Within r2SCAN+rVV10, α-SiO₂(0001) (quartz, bare siloxane termination + 3.5 adsorbed HF per nm²) (1.44 nm^2 surface supercell) (remark: a rebuilt layer, which a real surface needn't reach) is found to have a broken back-bond count per simulation cell of 22.
β-Si₃N₄(101̄0) with 6.8 HF/nm² adsorbed on the bare surface (1.32 nm^2 surface supercell) was studied in r2SCAN+rVV10 (remark: a rebuilt layer, which a real surface needn't reach), where its broken back-bond count per simulation cell equals 6.